DFT results

4H-SiC in P63mc, Mg on Si's site next to N on C's site, 4H polytype, charge -1, Cs symmetry | HSE06 at r2SCAN's lattice | average N–Si bond length over 3 bonds to the defect N: 1.818 angstrom
silicon, pair made of a substitutional Ge dopant and a substitutional N dopant, charge -1, C3v symmetry | HSE06 at r2SCAN's lattice | mean bond length d_N–Si from the defect N to its 3 nearest Si atoms (64-atom host supercell, 1×1×1 k-mesh): 1.831 angstrom